Q: What does LDA give for the Cl_O defect (site 4 of 5) in Nb₃NaO₈ (space group No. 59) (substitution level 1/32)?
A: The calculated widest band gap in the vicinity of the Fermi level is 2.353 eV and the calculated ε(lowest unoccupied) − ε(highest occupied) is 0.000 eV.

Task: estimate the PBEsol result for Li substituting for Hf in Hf2Si (space group I4/mcm) (1 in 16).
Answer: energy of substitution 2.4 eV

Task: estimate the AM05 result for Al₄CuRuW₂ (space group No. 25).
Answer: DOS within ~0.4 eV of E_F 0.539 states/eV per atom

Task: estimate the HSE06 result for KNaLi4Ag2I8 (space group Cm).
Answer: calculated bandgap 4.0 eV

Task: estimate the BEEF-vdW result for V2Co2Au (space group P4/mbm).
Answer: DOS within ~0.4 eV of E_F 1.022 states/eV per atom

Task: estimate the HSE06 result for Ga substituting for Cd in Sr2CdO3 (space group Imm2) (1 in 5) (remark: doubtful: it includes the strain energy of another functional's geometry).
Answer: energy of substitution -0.6 eV

Q: What does HSE06 give for Cr₂ScTe₄ (space group No. 12) (remark: doubtful: it includes the strain energy of another functional's geometry)?
A: The ΔH_f is -0.8 eV per atom.

Q: What does r2SCAN+SOC give for a (11-20)-oriented In₂Mg₂Sr₂Ba surface (space group No. 166) (13.0 Å thin film)?
A: The DOS within ~0.2 eV of E_F is 0.695 states/eV per atom.

Q: What does MS-PBEl give for the P_Se defect (next to 1 Ga and 3 V) in GaCoV₃Se₈ (space group No. 160) (substitution level 1/16)?
A: The net magnetic moment of the simulation cell (spin only) is 9 μB and the maximum local spin moment is 1.428 μB.

Q: What does rSCAN give for SnZr₆Mg (space group No. 187) (remark: doubtful: it includes the strain energy of another functional's geometry)?
A: The ΔH_f is -0.2 eV per atom.

Task: estimate the BEEF-vdW result for Li substituting for Cu in YScAgCu (space group P4mm) (1 in 8).
Answer: energy of substitution 0.8 eV

Q: What does HISS+SOC give for the Ti_Sb defect in a sheet of Cu₂Sb₂S₅ (substitution level 1/8) (remark: doubtful: the cells may differ in a second way, such as a distortion that only some of them made, so their differences needn't come from the stated change)?
A: The DOS within ~0.4 eV of E_F is 0.335 states/eV per atom.

Task: estimate the PBEsol result for a (100)-oriented Au₂InSb surface (space group No. 59) (4.4 Å thin film).
Answer: mean distance to the closest neighbouring atom 2.759 angstrom, film thickness (nucleus to nucleus) 3.822 angstrom and shortest interatomic contact 2.754 angstrom

Task: estimate the vdW-DF result for Pd₄LaSr₃As₄ (space group No. 12) (remark: doubtful).
Answer: DOS within ~0.4 eV of E_F 0.485 states/eV per atom

Task: estimate the PBEsol result for a (110)-oriented Pt₃Ba₂ surface (space group No. 64) (4.9 Å thin film).
Answer: ionization potential 3.2 eV

Q: What does r2SCAN give for δ-SnAu (space group No. 194)?
A: The a-axis length is 4.359 angstrom and the c lattice constant is 5.596 angstrom.
Experimentally, it has a = 4.314, c = 5.512 Å (NiAs type).